The reaction C3H9OSi* + H* → C3H10OSi at a full inhibitor layer of hexamethyldisilazane (bound by SiMe3(NHSiMe3) + H* → SiC3H9* + SiC3H11N; 2.8 per nm²) on OH-terminated amorphous SiO$_{2}$ (4.1 OH nm⁻²) (1.45 nm² cell) was studied in r2SCAN+rVV10 (remark: one patch of a glass that a learned potential made; the slab has a lower form), where its product-state length of the newly formed O–Si bond equals 1.64 Å.